DFT results

Silicon-site iridium (Ir_{Si}) in 4H-SiC (4H polytype, charge -1, spin 1, on the hexagonal site of Si, about Cs symmetry, nucleus: Si with 4 C at 1.84 to 1.89 Å, 3.12 Å from the atom with the most spin) was studied in DD-PBE0 on HSE06 geometries (remark: the ground state is unsure), where its site spin magnetisation (Voronoi-cell integration) equals 0.024 electrons.
Within r2SCAN on HSE06 geometries, Nb on Hf's site next to Si on Hf's site in monoclinic HfO2 (space group P21/c) (charge 0, spin 1/2, about C1 symmetry, nucleus: Hf with 7 O at 2.09 to 2.25 Å, 3.44 Å from the atom with the most spin) is found to have a site spin magnetisation (Voronoi-cell integration) of 0.008 electrons.